crystal	space group	case	functional	remark	result	expt.
Ca2MgCu2	#71	-	r2SCAN meta-GGA	-	magnetic moment per atom 0.00 μ_B/atom	-
K4SnO	F-43m	(100) surface	r2SCAN meta-GGA	-	surface energy γ 0.11 J/m^2	-
ordered Cs0.5K0.5AlSi	#99	-	r2SCAN meta-GGA	-	E_f -0.13 eV per atom	-
Ba2CuO3	#71	-	r2SCAN+U	-	magnetic moment per atom 0.00 μ_B/atom	-
Be3AlN3	#160	(10-11) facet	r2SCAN meta-GGA	may be polar	surface energy γ 1.84 J/m^2	-
AlB2	P6/mmm	-	r2SCAN+rVV10	-	mass per unit volume 3.19 g/cm³; decomposition energy (negative if stable) 16 meV/atom; atomisation energy per atom 5.50 eV per atom; N(EF) 0.12 per eV per atom	density = 3.19 g/cm³ (298 K)
Ho6Ni13Ga3	#166	C_i	r2SCAN meta-GGA	4f moments left out	interstitial carbon binding energy 0.69 eV; ΔV on adding one C atom -2.7 Å³; change in total magnetization of the cell upon insertion of one C atom 0.00 μ_B	-
Zn2P2Se6	#148	-	HSE06 hybrid DFT	-	calculated bandgap energy 2.24 eV	-
LiAlGe2P4	I-4	(001) surface	r2SCAN meta-GGA	-	surface energy γ 0.76 J/m^2	-
Cr12Ge6O27Cl4F2	C2	(001) surface	r2SCAN+U+rVV10	-	surface energy γ 0.05 J/m^2	-
KLaBiSb3O11	#195	-	r2SCAN+U	-	calculated bandgap energy 1.80 eV	-
Gd7TiV7SiO32	#42	-	HSE06 hybrid DFT	-	calculated bandgap energy 3.98 eV	-
LuF3	#62	(010) facet	r2SCAN meta-GGA	-	surface energy γ 0.62 J/m^2	-
Ba3AgPb3	#12	-	r2SCAN meta-GGA	-	E_f -0.66 eV per atom	-
Mg4Ta6Mo6Ag2C9	#12	-	r2SCAN-L	-	mass per unit volume 9.36 g/cm³	-
CsCl-type AuCd	-	-	r2SCAN meta-GGA	-	mass per unit volume 13.65 g/cm³; decomposition energy (negative if stable) 5 meV/atom; atomisation energy per atom 2.46 eV per atom; N(EF) 0.24 per eV per atom	AuCd (trigonal, P31m): density = 14.02 g/cm³ (298 K, X-ray density, X-ray diffraction)